Calculated properties

- bare Mo(110), Zr atom (bonded to 4 N) of intact adsorbed Zr(NEtMe)4, coverage 0.65 per nm²: r2SCAN ΔSCF on r2SCAN+rVV10 geometries (remark: its lab check passed, but had no case like this; its calibration, in a metal, may not carry over; less sure for a transition metal in a compound) Zr 3d5/2 BE (vs. EF, one-point calibration to experiment) 180.03 eV
- hydroxylated monoclinic ZrO2(001) surface (7.5 bridging OH/nm²), surface Zr atom (bonded to 6 O, and to N of the adsorbate; 1.0 Å below the adsorbate-free surface's top heavy atom) beside the adsorbed product of the step O-H* + Ta(NtBu)(NEt2)3 → O-Ta(NtBu)(NEt2)2* + HNEt2, adsorption density 0.93 nm⁻²: PBEsol ΔSCF on r2SCAN+rVV10 geometries (remark: its lab check passed, but had no case like this; its calibration, in a metal, may not carry over; the product may have lower forms; less sure for a transition metal in a compound) BE(Zr 3d5/2) relative to E_vac of the surface prior to adsorption (single-line experimental calibration) 186.10 eV
- fluorinated wurtzite ZnO(10-10), with 11.9 F per nm², Zr atom (in Cl3Zr; bonded to 3 Cl, and to 2 F and O of the surface) of reacted ZrCl4 (split into Cl3F2Zr (with F2 from the slab, on O and Zn) and Cl (on Zn)), coverage 0.75 per nm²: HSE06 ΔSCF on r2SCAN+rVV10 geometries (remark: its lab check passed, but had no case like this; the surface is metastable, as it has a lower form; its calibration, in a metal, may not carry over; other products may be lower; less sure, as electrons probably drifted into a level that the hole pulls down; less sure for a transition metal in a compound) BE(Zr 3d5/2) relative to E_vac of the surface prior to adsorption (single-line experimental calibration) 189.70 eV
- hydroxyl-covered anatase TiO2(001) with a terminal OH density of 4.7 × 10¹⁴ cm⁻², Zr atom (in C11H24N3Zr; bonded to 3 N and 5 C, and to O of the surface) of reacted ZrCp(NMe2)3 (turned into C11H24N3Zr (with H from the slab, on O)), adsorption density 0.78 nm⁻²: r2SCAN ΔSCF on r2SCAN+rVV10 geometries (remark: its lab check passed, but had no case like this; the real surface's full reconstruction is left out; its calibration, in a metal, may not carry over; other products may be lower; less sure for a transition metal in a compound) BE(Zr 3d5/2) relative to E_vac of the surface prior to adsorption (single-line experimental calibration) 185.93 eV